Computed values

Formula, Space group, System, Functional, Result
tetragonal W2CuAl5, "P4/mmm, #123", "neutral H in an interstitial position, 32-atom host supercell", rev-vdW-DF2, density of states within about 0.4 eV of the Fermi level 0.194 states/eV per atom
rhombohedral TiWC2, "R-3m, #166", -, RPBE, density of states within about 0.4 eV of the Fermi level 0.338 states/eV per atom
trigonal HfTa2C3, "P-3m1, #164", "W on the Hf site, site fraction 1/4", optB88-vdW, density of states within about 0.4 eV of the Fermi level 0.307 states/eV per atom
L12 Pt3Cd, -, -, AM05, density of states within about 0.4 eV of the Fermi level 0.821 states/eV per atom
Ta3B2, P4/mbm, "neutral Ta vacancy (12-fold site), 30-atom cell", r2SCAN, density of states within about 0.4 eV of the Fermi level 0.315 states/eV per atom
cubic Pb3SiGe4, "P-43m, #215", -, PBEsol, density of states within about 0.4 eV of the Fermi level 0.154 states/eV per atom
orthorhombic TiMoP2, "Imm2, #44", "As on the P site (next to 4 Mo and 2 Ti), site fraction 1/18", PBEsol, density of states within about 0.4 eV of the Fermi level 0.292 states/eV per atom
orthorhombic CoNi3Si8, "Cmmm, #65", "Au on the Ni site (site 1 of 2), site fraction 1/6", PBE, density of states within about 0.4 eV of the Fermi level 0.255 states/eV per atom
In4P2NSb, Pmm2, "Sn substituting for In (next to 2 N), 25% Sn", r2SCAN, density of states within about 0.4 eV of the Fermi level 0.104 states/eV per atom
orthorhombic nickel arsenide, "Cmc2_1, #36", -, LDA, density of states within about 0.4 eV of the Fermi level 0.561 states/eV per atom
K2NiF4-type Sr2CrO4, -, "Al on the Cr site, site fraction 1/5", PBEsol, density of states within about 0.4 eV of the Fermi level 0.315 states/eV per atom; spin polarisation near the Fermi level 94.63 %; net spin moment of the cell 6.998 μB; largest spin moment on one atom 1.326 μB
Ru2ZnSi, P4/mmm, "Fe substituting for Ru, 6.25% Fe", PBE, density of states within about 0.4 eV of the Fermi level 0.701 states/eV per atom; spin polarisation near the Fermi level -10.07 %; net spin moment of the cell 3.245 μB; largest spin moment on one atom 2.327 μB
Nb2WCN2, P3m1, "S substituting for N (next to 6 Nb), 1 in 8", r2SCAN, density of states within about 0.4 eV of the Fermi level 0.121 states/eV per atom
trigonal NbWMo, "P3m1, #156", "Pb on the Nb site, site fraction 1/9", r2SCAN, density of states within about 0.4 eV of the Fermi level 0.537 states/eV per atom
monoclinic Zr2CN, "Pm, #6", "Cl on the C site (site 2 of 4), x_Cl = 25%", WC, density of states within about 0.4 eV of the Fermi level 0.353 states/eV per atom
C14 Mg2Y, P63/mmc, "Sr substituting for Y, 8.33% Sr", PBEsol, density of states within about 0.4 eV of the Fermi level 1.075 states/eV per atom